Simulation summary

At the r²SCAN level, the (100) surface of Mg2Rh3Zn (Cmmm) shows an electron work function of 4.44 eV. At the r²SCAN level, a LaGd2Ni9(11-26) slab (R-3m) shows an electron work function of 3.42 eV. At the r²SCAN level, the (112) surface of MgTaIr2 (I4/mmm) shows an electron work function of 4.42 eV. At the r2SCAN+rVV10 level, the (14-50) surface of Lu3Pd4 (R-3) shows an electron work function of 3.83 eV.